First-principles data

At the r2SCAN level, a Zn–F defect pair (Zn_Si–F_i) in c-silicon (defect charge 0, Cs point symmetry) shows a F–Si bond length at the defect (64-site supercell, single k-point) of 1.647 angstrom and a net μ_spin of 1 μ_B.